DFT results

- AlGaIn6S2Se6 (P1): optB88-vdW (remark: doubtful: it includes the strain energy of another functional's geometry) energy of mixing from In3GaSe3S and In3AlSe3S in the Cm structure -0.528 meV/atom